DFT results

Within PBE, the (10-10) surface of alpha-NiS (space group P63/mmc) (11.9 Å film) is found to have a mean density of states in a window of roughly ±0.2 eV centred on EF of 0.725 states/eV per atom.
Within r2SCAN, a 2D sheet of ordered NiSe0.5Te0.5 (space group #99) (2-layer-thick film) is found to have a mean density of states in a window of roughly ±0.2 eV centred on EF of 1.040 states/eV per atom.